Computed values

A (0001)-oriented surface of Zr<sub>3</sub>NO (R-3) (thickness t = 15.6 Å) was studied in DFT-r2SCAN, where its density of states within about 0.2 eV of the Fermi level equals 0.515 states/eV per atom.
Within SOGGA, the (001) surface of VMoRu (P4/nmm) (9.2 Å film) is found to have a density of states within about 0.2 eV of the Fermi level of 0.792 states/eV per atom.
Within DFT-PBEsol, CoPt<sub>4</sub>Zn (P4/mmm) is found to have a density of states within about 0.2 eV of the Fermi level of 0.699 states/eV per atom, a spin polarisation near the Fermi level of -34.85 %, a shear modulus (Hill average) of 94.36 GPa, a Young's modulus (Hill average) of 251.3 GPa, an elastic constant C11 of 441.1 GPa and an elastic constant C12 of 129.1 GPa.
A (001)-oriented surface of CoPd<sub>2</sub> (C2/m) (thickness t = 17.8 Å) was studied in vdW-DF2, where its density of states within about 0.2 eV of the Fermi level equals 0.972 states/eV per atom, its spin polarisation near the Fermi level equals -74.86 % and its largest spin moment on one atom equals 1.974 μB.
Within DFT (LDA), a (001)-oriented surface of ScIrAl<sub>2</sub> (Cmcm) (thickness t = 7.0 Å) is found to have a density of states within about 0.2 eV of the Fermi level of 0.462 states/eV per atom.
A (010)-oriented film of Ta<sub>5</sub>Sn (~14 Å slab cut parallel to {110} of the cubic parent structure, with V occupying the outermost Ta sites) was studied in DFT-PBEsol (remark: doubtful), where its density of states within about 0.2 eV of the Fermi level equals 1.180 states/eV per atom, its spin polarisation near the Fermi level equals -10.05 % and its largest spin moment on one atom equals 1.528 μB.
A (11-20)-oriented surface of TaWMo<sub>2</sub>C<sub>4</sub> (P3m1) (thickness t = 5.8 Å) was studied in vdW-DF3-opt2, where its density of states within about 0.2 eV of the Fermi level equals 0.594 states/eV per atom.
A (10-11)-oriented surface of Nb<sub>6</sub>Cr<sub>7</sub> (R-3m) (thickness t = 4.2 Å) was studied in HISS, where its density of states within about 0.2 eV of the Fermi level equals 0.772 states/eV per atom.
Within HISS, the (110) surface of ScHf4Rh5 (P4/mmm) (6.9 Å film) is found to have a density of states within about 0.2 eV of the Fermi level of 0.467 states/eV per atom.
A (001)-oriented surface of ZrNiGe (Pnma) (thickness t = 7.3 Å) was studied in DFT-PBEsol, where its density of states within about 0.2 eV of the Fermi level equals 0.862 states/eV per atom.
Within DFT-r2SCAN, CrRh2Co (I4/mmm) is found to have a density of states within about 0.2 eV of the Fermi level of 0.963 states/eV per atom, a mean Fermi velocity of 3.013 10⁵ m/s, a spin polarisation near the Fermi level of -7.26 % and a largest spin moment on one atom of 2.838 μB.
The (100) surface of BaUTe4 (C2/m) (6.1 Å film) was studied in PBEsol+SOC, where its density of states within about 0.2 eV of the Fermi level equals 1.075 states/eV per atom, its largest spin moment on one atom equals 1.956 μB and its largest orbital moment on one atom, in size equals 3.013 μB.
Within rev-vdW-DF2, the (100) surface of LaPdGe2Si (I4mm) (4.4 Å film) (remark: doubtful) is found to have a density of states within about 0.2 eV of the Fermi level of 0.516 states/eV per atom.
A (10-10)-oriented surface of BaRhPt<sub>2</sub>Ga<sub>4</sub> (R-3m) (thickness t = 4.9 Å) was studied in DFT-r2SCAN, where its density of states within about 0.2 eV of the Fermi level equals 0.426 states/eV per atom.
Within DFT (LDA), Zr<sub>2</sub>PtNi<sub>2</sub> (P4/mbm) is found to have a density of states within about 0.2 eV of the Fermi level of 0.700 states/eV per atom.
A (110)-oriented surface of Nb<sub>2</sub>VAu (P4/mmm) (thickness t = 11.4 Å) was studied in MGGAC (remark: doubtful), where its density of states within about 0.2 eV of the Fermi level equals 0.873 states/eV per atom.
A (110)-oriented film of ruthenium diboride (RuB<sub>2</sub>) (film thickness ~7 Å) was studied in DFT-r2SCAN, where its density of states within about 0.2 eV of the Fermi level equals 0.319 states/eV per atom.
Within DFT (LDA), a (110)-oriented surface of Ag<sub>2</sub>CuAl<sub>4</sub> (Imm2) (thickness t = 11.3 Å) is found to have a density of states within about 0.2 eV of the Fermi level of 0.317 states/eV per atom.
Within DFT-PBEsol, a (001)-oriented film of CmAs (thickness ca. 12 Å, Cm → Sn substitution at the outermost Cm positions) is found to have a density of states within about 0.2 eV of the Fermi level of 0.266 states/eV per atom, a spin polarisation near the Fermi level of 23.87 % and a largest spin moment on one atom of 6.619 μB.
A (100)-oriented surface of Ag<sub>3</sub>Al (C2/m) (thickness t = 8.0 Å) was studied in DFT-PBEsol (remark: doubtful: the cells may differ in a second way, such as a distortion that only some of them made, so their differences needn't come from the stated change), where its density of states within about 0.2 eV of the Fermi level equals 0.343 states/eV per atom.
Within DFT-HSE06, a (0001)-oriented surface of Ru<sub>2</sub>Rh (P-3m1) (thickness t = 12.8 Å) is found to have a density of states within about 0.2 eV of the Fermi level of 0.888 states/eV per atom.
Within DFT-HSE06, the (100) surface of CrB (Cmcm) (4.3 Å film) is found to have a density of states within about 0.2 eV of the Fermi level of 0.465 states/eV per atom.
Within DFT-r2SCAN, the (110) surface of Ta3Si (I-4) (14.4 Å film) is found to have a density of states within about 0.2 eV of the Fermi level of 0.673 states/eV per atom.
Within DFT-PBEsol, a (100)-oriented surface of BaPtZn<sub>3</sub> (I4mm) (thickness t = 8.8 Å) (remark: doubtful: the cells may differ in a second way, such as a distortion that only some of them made, so their differences needn't come from the stated change) is found to have a density of states within about 0.2 eV of the Fermi level of 0.503 states/eV per atom.
Y<sub>2</sub>PdAuAl<sub>4</sub> (Amm2) was studied in DFT-HSE06, where its density of states within about 0.2 eV of the Fermi level equals 0.201 states/eV per atom.
Within DFT-HSE06, a (001)-oriented surface of Ta<sub>4</sub>NbGe<sub>3</sub> (I4/mcm) (thickness t = 11.4 Å) is found to have a density of states within about 0.2 eV of the Fermi level of 0.344 states/eV per atom.
The (001) surface of Sc2SbS (Pnma) (19.6 Å film) was studied in vdW-DF-cx, where its density of states within about 0.2 eV of the Fermi level equals 0.651 states/eV per atom.
A (100)-oriented film of FeSb<sub>2</sub>O<sub>6</sub> (film thickness ~9 Å) was studied in DFT-r2SCAN, where its density of states within about 0.2 eV of the Fermi level equals 0.215 states/eV per atom, its spin polarisation near the Fermi level equals -53.58 % and its largest spin moment on one atom equals 3.773 μB.
An ultrathin sheet of MnRuSe<sub>2</sub> (P-4m2) (2-layer) was studied in rVV10, where its density of states within about 0.2 eV of the Fermi level equals 0.552 states/eV per atom, its spin polarisation near the Fermi level equals -6.03 % and its largest spin moment on one atom equals 2.640 μB.
Within DFT-r2SCAN, a (0001)-oriented surface of Ti<sub>2</sub>W<sub>3</sub> (R-3m) (thickness t = 4.6 Å) is found to have a density of states within about 0.2 eV of the Fermi level of 0.690 states/eV per atom.
Y<sub>5</sub>GaAl<sub>4</sub> (P4/mmm) was studied in DFT-PBEsol, where its density of states within about 0.2 eV of the Fermi level equals 0.355 states/eV per atom, its shear modulus (Hill average) equals 36.51 GPa, its Young's modulus (Hill average) equals 93.04 GPa, its elastic constant C11 equals 88.76 GPa, its elastic constant C12 equals 58.60 GPa and its elastic constant C13 equals 59.44 GPa.
PuRh<sub>3</sub> (Pm-3m) was studied in DFT-PBEsol, where its density of states within about 0.2 eV of the Fermi level equals 4.258 states/eV per atom and its mean Fermi velocity equals 1.042 10⁵ m/s.